DFT results

With HSE12, we obtain for Rn in Fm-3m a calculated bandgap energy of 6.3 eV.
Calculations on ZrAgGa in P-62m with DFT-PBEsol yield a lowest zone-centre optic mode frequency (negative when imaginary) of 71.63 cm⁻¹.
Calculations on IrCo5Al6 in Cmmm with DFT-PBEsol yield a lattice parameter a of 4.041 Å, a b-axis length of 12.12 Å, a c-axis lattice parameter of 5.715 Å, a density of 7.699 g/cc and a nearest-neighbor distance averaged over all atoms of 2.440 Å.
Calculations on Ru6In5Sn in Cmmm with DFT-r2SCAN yield a N(E) within ~0.4 eV of E_F of 0.927 states/eV per atom.
Calculations on Ca2NiO4 in I4/mmm (spins ferromagnetic) with DFT-r2SCAN yield a ΔE_f of -2.3 eV/atom.
Calculations on MgHgCdS3 in P3m1 (using the MgHgZnS3 cell parameters) with DFT-PBEsol yield a m_h* (harmonic average over directions) of 0.290 mₑ.
With DFT-HSE06, we obtain for NbMoC2 in P-6 (remark: doubtful: it includes the strain energy of another functional's geometry) a ΔE_f of -0.2 eV/atom.
With DFT-r2SCAN, we obtain for TiNbMo3Al3 in Pmm2 a ΔE_f of -0.2 eV/atom.
Calculations on C20H8S2 in P21/c with r²SCAN+D3(BJ)-ATM yield a calculated E_g (direct) of 2.061 eV.
Calculations on alpha-O in C2/m (C2/m starting geometry) with rVV10 yield a volume of 17 Å3/atom.
With DFT-PBEsol, we obtain for LaSnO2Br in I4mm a bulk modulus B_0 of 39 GPa.
Calculations on Sc2GaAlN4 in I-4 (+1.5% uniaxial strain along [110]) with DSH yield a calculated E_g (direct) of 4.863 eV.
With r²SCAN+rVV10, we obtain for Pb2CdO2I2 in C2/m a volume of 25 Å3/atom.
Calculations on Cu2ZnSiS2Te2 in C2 with DFT-r2SCAN yield a median optical transition energy of 4.622 eV.
With DFT-PBEsol, we obtain for TiTe5 in Cmmm a ΔE_f of -0.2 eV/atom.
With rVV10, we obtain for NpH2 in Fm-3m (+2.4% biaxial strain in the (001) plane) (remark: not the ground state) a N(E) within ~0.2 eV of E_F of 1.290 states/eV per atom, an avg. Fermi velocity v_F of 1.385 10⁵ m/s, a spin polarization near E_F of 70.97 %, a highest spin magnetic moment among all atomic sites of 3.103 μ_B, an elastic strain energy of 3.562 meV/atom and a ⟨σ_∥⟩ (tension positive) of 1.839 GPa.